* YMgZn4 (P6/mmm): r2SCAN mean Bader basin volume V$_{Bader}$ of Y 16.9 Å3, mean Bader basin volume V$_{Bader}$ of Mg 6.2 Å3, mean Bader basin volume V$_{Bader}$ of Zn 21.5 Å3
* CaBi$_2$O$_4$ (calcium bismuth oxide) (Fdd2, #43): HSE06 theoretical direct band gap 2.28 eV, theoretical E$_g$ (with SOC) 1.50 eV, theoretical lowest direct energy gap with spin–orbit effects 1.80 eV
* CsCl-type CsF (Pm-3m): r2SCAN splitting of the top two valence bands 0.00 eV
* Ag$_2$ReBr$_6$ (silver rhenium bromide) (R$\bar{3}$, #148): r²SCAN+rVV10 m$_e$* 2.60 m_0
* Ni2MnF6 (P-31m): r²SCAN+U formation energy per atom -2.52 eV atom⁻¹
* Y-Pd-Al compound Y$_2$Pd$_7$Al$_{12}$ (P$\bar{6}$, #174): r2SCAN spectral extent of optical hyperbolicity 0.00 eV, interband ε$_2$ averaged over 800–2500 nm 40
* UO(P$_2$O$_7$) (C2/m, #12): r²SCAN+rVV10 valence-band effective DOS at 300 K 1.8e+21 per cm³, splitting of the top two valence bands 0.10 eV
* BaCeCl$_5$ (barium cerium chloride) (C2/c, #15): HSE06 theoretical bandgap 4.61 eV
* ZnMnSi$_2$O$_6$ (C2/c, #15): r²SCAN+U shifted to the HSE06 gap n (λ = 589 nm, E at 9° to a) 1.69, b-axis refractive index at 589 nm 1.70, index of refraction at 589 nm almost perpendicular to the ab-plane 1.74
* CsMnSbCl$_6$ (P312, #149): r²SCAN+U+rVV10 theoretical direct band gap 3.76 eV, theoretical E$_g$ (with SOC) 3.45 eV
* AgMg$_2$AlS$_4$ (silver magnesium aluminum sulfide) (I$\bar{4}$2m, #121): r²SCAN with spin–orbit coupling spin-orbit-induced spin splitting in the valence band 20 meV, spin-orbit-induced spin splitting in the conduction band 0.00 meV
* Ca2BN (C2/m): r²SCAN+rVV10 (remark: metallic, and in good metals electrons carry most of the heat) B/G ratio 1.68, compressional wave velocity 6.01 km s⁻¹, sound velocity v$_T$ (shear mode) 3.47 km s⁻¹, average sound speed v$_{avg}$ 3.85 km s⁻¹, Debye temperature θ$_D$ 425 K, minimal lattice thermal conductivity (k$_{min}$) 0.99 W/mK
* AcInTe$_2$ (actinium indium telluride) (R$\bar{3}$m, #166): r²SCAN+rVV10 shifted to the HSE06 gap refractive index n (λ → ∞) 2.99, clamped-ion dielectric permittivity ε(∞) 8.94, refractive index at a wavelength of 589 nm 3.59, zero-frequency electronic birefringence Δn(0) 0.032, birefringence at 589 nm 0.076, direct absorption edge (α = 1 μm⁻¹) 2.01 eV
* Ag3AuSn6 (P21/c): r2SCAN mean Bader basin volume V$_{Bader}$ of Ag 20.6 Å3, mean Bader basin volume V$_{Bader}$ of Au 24.4 Å3, mean Bader basin volume V$_{Bader}$ of Sn 25.0 Å3
* Cu-Ag-Au compound Cu$_5$AgAu$_6$ (Immm, #71): r2SCAN σ$_{abs}$/V for a small spherical nanoparticle in water at λ = 400–700 nm 30 μm²/μm³, σ$_{abs}$/V for a small spherical nanoparticle in water at λ = 700–1350 nm 1.3 μm²/μm³
* Sr$_2$ScSbO$_6$ (I4/m, #87): r2SCAN bandgap pressure coefficient α$_P$ 51.7 meV/GPa, theoretical bandgap volume deformation potential α$_V$ -8.15 eV, theoretical slope of the minimum direct gap vs. ln(V/V$_0$) -8.11 eV, K 158 GPa